Simulation summary

Compound  System  Theory  Remark  Result
amorphous SiO2 with 4.1 OH per nm²  reaction WF6 → WF5* + F* at a full inhibitor layer of bis(dimethylamino)dimethylsilane (bound by SiMe2(NMe2)2 + H* → SiC4H12N* + C2H7N; 2.1 per nm²), less one molecule per cell,, 1.45 nm² cell  r²SCAN+rVV10  one patch of a glass that a learned potential made; the reference layer relaxed to a lower form; the slab has a lower form  Bader net atomic charge of the reacting Si at the saddle point 3.34 e; Bader net atomic charge of the reacting O at the saddle point -1.16 e; Bader net atomic charge of the reacting W at the saddle point 3.44 e; Bader net atomic charge of the reacting F at the saddle point -0.83 e
amorphous Si3N4 surface with 4.3 NH2 nm⁻² and 4.3 NH nm⁻²  reaction [C2F3O2]* + HfCp(NMe2)3 → NMe2* + [C2F3O2]Hf(C5H5)(NMe2)2 (HfCp(NMe2)3 = (cyclopentadienyl)tris(dimethylamido)hafnium) at a full inhibitor layer of CF3COOH (bound by CF3COOH + NH2* → C2O2F3* + NH3; 3.4 per nm²), less one molecule per cell,, 1.16 nm² supercell  r²SCAN+rVV10  an unconfirmed saddle; one patch of a glass that a learned potential made; the slab has a lower form  Bader net atomic charge of the reacting Si at the saddle point 3.08 e; Bader net atomic charge of the reacting O at the saddle point -1.37 e; Bader net atomic charge of the reacting Hf at the saddle point 2.37 e; Bader net atomic charge of the reacting N at the saddle point -1.18 e
bilayer-stepped 4H-SiC(000-1), otherwise H-saturated  reaction PH3(g) → PH2* + H* (dissociative adsorption; PH2 goes to the Si atom and H to the C atom) at an atom of a step's edge and the lower terrace's nearest (bare Si and bare C), 2.62 nm² surface cell  r²SCAN+rVV10  -  Bader net atomic charge on the reacting Si atom, transition state 2.80 e; Bader net atomic charge on the reacting C atom, transition state -2.76 e; Bader net atomic charge on the reacting P atom, transition state 1.38 e; Bader net atomic charge on the reacting H atom, transition state -0.39 e